First-principles data

An isolated sheet of monoclinic WMo2S6 in No. 8 (2L) was studied in PBE+D3(BJ), where its ⟨d_NN⟩ equals 2.403 Å, its out-of-plane distance between the outermost atoms equals 9.170 Å and its mean interlayer distance equals 6.033 Å.

Within GGA-PBEsol, the (0 0 1) face of MnP-type VS (8.6 Å thick film) is found to have a ⟨d_NN⟩ of 2.264 Å, a separation of the film's two opposite outermost atomic planes of 7.485 Å and a shortest interatomic distance d_min of 2.201 Å.

Within GGA-PBEsol, the (110) surface of HfW in Pm-3m (14.0 Å film) is found to have a ⟨d_NN⟩ of 2.778 Å, a separation of the film's two opposite outermost atomic planes of 11.73 Å and a shortest interatomic distance d_min of 2.726 Å.

Within GGA-PBE, the (0 1 0) face of orthorhombic BiSc2N3 in No. 71 (4.8 Å thick film) is found to have a ⟨d_NN⟩ of 2.140 Å, a separation of the film's two opposite outermost atomic planes of 2.723 Å and a shortest interatomic distance d_min of 2.075 Å.

Within GGA-PBEsol, the (100) surface of Co4Pd3 in C2/m (5.2 Å film) is found to have a ⟨d_NN⟩ of 2.464 Å, a separation of the film's two opposite outermost atomic planes of 4.573 Å and a shortest interatomic distance d_min of 2.376 Å.

Within GGA-PBE, the (11-20) face of rhombohedral Li2TaSbO6 in No. 148 (5.2 Å thick film) is found to have a ⟨d_NN⟩ of 1.919 Å, a separation of the film's two opposite outermost atomic planes of 4.810 Å and a shortest interatomic distance d_min of 1.796 Å.

Within GGA-PBE, the (0001) surface of InCu3O2 in R-3m (6.5 Å film) is found to have a ⟨d_NN⟩ of 1.939 Å, a separation of the film's two opposite outermost atomic planes of 3.996 Å and a shortest interatomic distance d_min of 1.844 Å.

Within GGA-PBEsol, the (100) surface of Co2NiSi6 in Immm (7.5 Å film) is found to have a ⟨d_NN⟩ of 2.298 Å, a separation of the film's two opposite outermost atomic planes of 5.803 Å and a shortest interatomic distance d_min of 2.270 Å.